Calculated properties

| crystal | space group | case | theory | remark | ΔE_form (+2% biaxial strain, (001) plane, q = 0) [meV] | change in defect formation energy at +1% strain under uniaxial stress along [100] for charge state 0, most favorable orientation [meV] |
|---|---|---|---|---|---|---|
| 4H-silicon carbide | P6₃mc | (N_C + N_C) complex, minimum-energy configuration at every charge state | HSE | it may have changed its form; not checked against measurements | -396 | -81 |